Compound, Case, Method, Remark, Standard Gibbs energy difference (products − reactants) at 25 °C [kJ/mol]
"aqueous conversion of [In(C6H6O7)(H2O)4]⁺ (pentagonal bipyramidal, singlet, ligand bound by 1 alcohol OH and 2 carboxyl O, protonated at carboxyl O and coordinated alcohol O) to [In(C6H6O7)(H2O)4]⁺ (octahedral, singlet, ligand bound by 1 alcohol O and 1 carboxyl O, protonated at carboxyl O ×2)", "ligand, in any protonation state: citrate", r2SCAN-D4/SMD//B3LYP-D4 with no outer waters, not checked against measurements, -15.3
"aqueous conversion of [Ba(C4H5O6)(H2O)8]⁺ (tricapped trigonal prismatic, singlet, ligand bound by 1 carboxyl O, protonated at alcohol O ×2 and carboxyl O) to [Ba(C4H5O6)(H2O)6]⁺ (tricapped trigonal prismatic, singlet, ligand bound by 2 alcohol OH and 1 carboxyl O, protonated at carboxyl O and coordinated alcohol O ×2)", "balanced by liquid water; ligand, in any protonation state: L-tartrate", ωB97M-V/SMD//B3LYP-D4 with no outer waters, not checked against measurements, 6.3
"aqueous conversion of [RuO(C2O4)(H2O)3] (octahedral, triplet, ligand bound by 2 carboxyl O) to [Ru(C2O4)(OH)2(H2O)] (trigonal bipyramidal, singlet, ligand bound by 2 carboxyl O)", "balanced by liquid water; ligand, in any protonation state: oxalate", PBE0-D3(BJ)/SMD//B3LYP-D4 with no outer waters, not checked against measurements, 23.3
"aqueous conversion of [Ni(NH3)3(H2O)3]³⁺ (octahedral, doublet) to [Ni(NH3)3(H2O)3]³⁺ (octahedral, quartet)", -, ωB97M-V/SMD//B3LYP-D4 with no outer waters, not checked against measurements, 98.0
"the aqueous conversion of [Cr(C2H6NO)(H2O)4]²⁺ (octahedral, quartet, ligand bound by 1 alcohol O and 1 amine N) to [Cr(C2H7NO)(OH)(H2O)4]²⁺ (octahedral, quartet, ligand bound by 1 alcohol O, protonated at amine N)", "balanced by liquid water; ligand, in any protonation state: ethanolamine", PBE0-D3(BJ)/SMD//B3LYP-D4 with no outer waters, not checked against measurements, 10.5
"aqueous conversion of [Cd(C6H5O7)(OH)(H2O)]²⁻ (roughly trigonal bipyramidal, singlet, ligand bound by 1 alcohol OH and 2 carboxyl O, protonated at coordinated alcohol O) to [Cd(C6H5O7)(OH)]²⁻ (tetrahedral, singlet, ligand bound by 1 alcohol OH and 2 carboxyl O, protonated at coordinated alcohol O)", "balanced by liquid water; ligand, in any protonation state: citrate", ωB97M-V/SMD//B3LYP-D4 with no outer waters, not checked against measurements, -0.9
"the aqueous conversion of [TiO(C6H5NO2)(H2O)4]²⁺ (distorted octahedral, singlet, ligand bound by 1 carboxyl O, protonated at ring N) to [Ti(C6H5NO2)(OH)2(H2O)3]²⁺ (octahedral, singlet, ligand bound by 1 carboxyl O, protonated at ring N)", "balanced by liquid water; ligand, in any protonation state: picolinate", ωB97M-V/SMD//B3LYP-D4 with no outer waters, not checked against measurements, 2.6
"the aqueous conversion of [TaO(C3H2O4)(OH)3]²⁻ (distorted octahedral, singlet, ligand bound by 2 carboxyl O) to [Ta(C3H2O4)(OH)5]²⁻ (octahedral, singlet, ligand bound by 1 carboxyl O)", "balanced by liquid water; ligand, in any protonation state: malonate", LC-ωPBE-D3(BJ)/SMD//B3LYP-D4 with no outer waters, not checked against measurements, 31.4
"aqueous conversion of [Sc(C3H3O4)(H2O)5]²⁺ (pentagonal bipyramidal, singlet, ligand bound by 2 carboxyl O, protonated at carboxyl O) to [Sc(C3H3O4)(H2O)4]²⁺ (octahedral, singlet, ligand bound by 2 carboxyl O, protonated at carboxyl O)", "balanced by liquid water; ligand, in any protonation state: malonate", PBE0-D3(BJ)/SMD//B3LYP-D4 with no outer waters, not checked against measurements, 1.3
"aqueous conversion of [Hf(C2H3O2)2(H2O)4]²⁺ (dodecahedral, singlet, ligand bound by 4 carboxyl O) to [Hf(C2H3O2)2(H2O)6]²⁺ (dodecahedral, singlet, ligand bound by 2 carboxyl O)", "balanced by liquid water; ligand, in any protonation state: acetate", PBE0-D3(BJ)/SMD//B3LYP-D4 with no outer waters, not checked against measurements, 26.1
"aqueous conversion of [Ge(C9H6NO)(OH)3] (trigonal bipyramidal, singlet, ligand bound by 1 phenolic O and 1 ring N) to [Ge(C9H6NO)(OH)3(H2O)] (octahedral, singlet, ligand bound by 1 phenolic O and 1 ring N)", "balanced by liquid water; ligand, in any protonation state: 8-hydroxyquinolinate", LC-ωPBE-D3(BJ)/SMD//B3LYP-D4 with no outer waters, not checked against measurements, 22.0
"aqueous conversion of [Cd(HSO4)(H2O)5]⁺ (octahedral, singlet, ligand bound by 1 sulfuryl O, protonated at sulfuryl O) to [Cd(HSO4)(H2O)6]⁺ (capped octahedral, singlet, ligand bound by 1 sulfuryl O, protonated at sulfuryl O)", "balanced by liquid water; ligand, in any protonation state: sulfate", ωB97M-V/SMD//B3LYP-D4 with no outer waters, not checked against measurements, 7.9
"aqueous conversion of [Fe(NH2OH)2(H2O)4]²⁺ (octahedral, quintet, ligand bound by 1 O on N and 1 amine N, protonated at O on N and amine N) to [Fe(NH2OH)2(H2O)3]²⁺ (trigonal bipyramidal, quintet, ligand bound by 2 O on N, protonated at amine N ×2)", "balanced by liquid water; ligand, in any protonation state: hydroxylamine", LC-ωPBE-D3(BJ)/SMD//B3LYP-D4 with no outer waters, not checked against measurements, 17.3
"the aqueous conversion of [TiO(C9H7NO)(H2O)4]²⁺ (distorted octahedral, singlet, ligand bound by 1 phenolic O, protonated at ring N) to [Ti(C9H7NO)(OH)2(H2O)3]²⁺ (octahedral, singlet, ligand bound by 1 phenolic O, protonated at ring N)", "balanced by liquid water; ligand, in any protonation state: 8-hydroxyquinolinate", ωB97M-V/SMD//B3LYP-D4 with no outer waters, not checked against measurements, -11.4
"aqueous conversion of [Hf(C2H4NO2)(OH)2(H2O)3]⁺ (pentagonal bipyramidal, singlet, ligand bound by 1 amine N and 1 carboxyl O) to [Hf(C2H5NO2)(OH)3(H2O)]⁺ (octahedral, singlet, ligand bound by 2 carboxyl O, protonated at amine N)", "balanced by liquid water; ligand, in any protonation state: glycinate", PBE0-D3(BJ)/SMD//B3LYP-D4 with no outer waters, not checked against measurements, 1.0
"aqueous conversion of [Hf(C2H5O2)(OH)5]²⁻ (octahedral, singlet, ligand bound by 1 alcohol O, protonated at alcohol O) to [Hf(C2H4O2)(OH)4]²⁻ (octahedral, singlet, ligand bound by 2 alcohol O)", "balanced by liquid water; ligand, in any protonation state: ethylene glycol", LC-ωPBE-D3(BJ)/SMD//B3LYP-D4 with no outer waters, not checked against measurements, -6.1
"aqueous conversion of [TaO(C7H4O3)(OH)2(H2O)]⁻ (distorted octahedral, singlet, ligand bound by 1 carboxyl O and 1 phenolic O) to [Ta(C7H4O3)(OH)4]⁻ (octahedral, singlet, ligand bound by 1 carboxyl O and 1 phenolic O)", "balanced by liquid water; ligand, in any protonation state: salicylate", LC-ωPBE-D3(BJ)/SMD//B3LYP-D4 with no outer waters, not checked against measurements, -3.2
"aqueous conversion of [BaCl(H2O)7]⁺ (distorted dodecahedral, singlet) to [BaCl(H2O)6]⁺ (pentagonal bipyramidal, singlet)", balanced by liquid water, ωB97M-V/SMD//B3LYP-D4 with no outer waters, not checked against measurements, 5.7
"aqueous conversion of [Nb(C6H4O2)(C6H5O2)(OH)2(H2O)] (distorted octahedral, singlet, ligand bound by 3 phenolic O, protonated at phenolic O) to [NbO(C6H5O2)2(OH)(H2O)] (octahedral, singlet, ligand bound by 2 phenolic O and 1 phenolic OH, protonated at coordinated phenolic O and phenolic O)", "balanced by liquid water; ligand, in any protonation state: catecholate", ωB97M-V/SMD//B3LYP-D4 with no outer waters, not checked against measurements, 6.6
"aqueous conversion of [Ce(HO2)(O2)(H2O)5]⁺ (roughly capped square antiprismatic, singlet, ligand bound by 3 O and 1 OH, protonated at coordinated O) to [Ce(HO2)(O2)(H2O)4]⁺ (dodecahedral, singlet, ligand bound by 3 O and 1 OH, protonated at coordinated O)", "balanced by liquid water; ligand, in any protonation state: peroxide", LC-ωPBE-D3(BJ)/SMD//B3LYP-D4 with no outer waters, not checked against measurements, -8.2
"aqueous conversion of [Sn(SO4)(OH)(H2O)2]⁻ (distorted seesaw, singlet, ligand bound by 1 sulfuryl O) to [Sn(SO4)(OH)(H2O)]⁻ (trigonal pyramidal, singlet, ligand bound by 1 sulfuryl O)", "balanced by liquid water; ligand, in any protonation state: sulfate", ωB97M-V/SMD//B3LYP-D4 with no outer waters, not checked against measurements, -8.8
"aqueous conversion of [CrF3(H2O)2]⁻ (square pyramidal, quintet) to [CrF3(H2O)]⁻ (square planar, quintet)", balanced by liquid water, LC-ωPBE-D3(BJ)/SMD//B3LYP-D4 with no outer waters, not checked against measurements, -8.8
"aqueous conversion of [Zn(C5H10NO2S)(H2O)3]⁺ (octahedral, singlet, ligand bound by 1 amine N, 1 carboxyl O and 1 thioether S) to [Zn(C5H10NO2S)(H2O)2]⁺ (square pyramidal, singlet, ligand bound by 1 amine N, 1 carboxyl O and 1 thioether S)", "balanced by liquid water; ligand, in any protonation state: L-methioninate", PBE0-D3(BJ)/SMD//B3LYP-D4 with no outer waters, not checked against measurements, 0.6
"aqueous conversion of [Ce(H2NSO3)(H2O)8]²⁺ (tricapped trigonal prismatic, doublet, ligand bound by 1 sulfuryl O) to [Ce(H2NSO3)(H2O)7]²⁺ (dodecahedral, doublet, ligand bound by 1 sulfuryl O)", "balanced by liquid water; ligand, in any protonation state: sulfamate", ωB97M-V/SMD//B3LYP-D4 with 12 explicit outer waters and a learned potential's vibrations, not checked against measurements; unsure by about 10 kJ/mol, 26.0